[PET-OMat-S+D3(BJ) (machine-learned potential)] B1 burnt lime, +2% biaxial strain in (110), no Poisson relaxation: E_strained − E_unstrained = 9.157 meV/atom, average in-plane normal stress (+ tensile, − compressive) = 5.099 GPa